| compound | space group | method | electron effective mass [electron masses] |
|---|---|---|---|
| trigonal CaMg2Se3 | No. 164 | PBEsol | 0.39 |
| Cd6ZnS7 | R3m | r2SCAN+rVV10 | 0.16 |
| rhombohedral RbRhTe2 | No. 160 | r2SCAN | 0.26 |
| tetragonal Ag2CuAsS4 | No. 82 | HSE06 | 0.19 |